| compound | space group | system | method | remark | result |
|---|---|---|---|---|---|
| Zr4FeN2 | Cmcm | spins alternating (001) planes | HSE | doubtful | largest on-site spin moment 2.430 μ_B |
| Ta2MoSi2C5 | P3m1, trigonal | ordered P3m1 structure with 43% unlike-atom pairs | HSE | - | calculated bandgap energy 0.0 eV |
| Ni2Cu3Ag3Al2 | Pm, monoclinic | - | r²SCAN | - | volume per atom 14 Å^3/atom |
| ordered In0.75Al0.25P0.75As0.25 | P3m1, trigonal | under biaxial strain of -1.5% in the (0001) plane | GFN1-xTB (tight binding) | - | strain energy per atom 4.270 meV atom⁻¹; mean in-plane normal stress in the tension-positive convention -1.797 GPa |
| MoReS4 | P-3m1, trigonal | - | r²SCAN+D3(BJ) | - | volume per atom 18 Å^3/atom |
| C6H8Br4Hg2N2 | P-1, triclinic | - | rVV10 | - | bulk modulus B 14 GPa |
| RuF2Cl2 | Cmmm | - | r²SCAN+rVV10 | not the ground state; doubtful | hole conductivity effective mass (directional harmonic mean) 1.544 m₀ |
| Hf2TiSiC4 | P3m1 | P3m1 order with 40% unlike pairs | HSE | - | volume per atom 14 Å^3/atom |
| LiZrPd2 | P63/mmc, hexagonal | - | GGA-PBEsol | - | frequency of the lowest Γ-point optical mode (negative values denote imaginary frequencies) 76.76 1/cm |
| K3ScF6 | I4/m, tetragonal | - | r²SCAN0 | - | calculated smallest valence-to-conduction band gap at the same k-point 9.928 eV |
| MgAg2SnTe3Se | Cm | Cm order with 50% unlike pairs | r²SCAN+rVV10 | - | calculated bandgap energy 0.3 eV |
| AlB5N3P3 | Amm2, orthorhombic | - | OFR2 | doubtful: it includes the strain energy of another functional's geometry | E_f -0.2 eV/atom |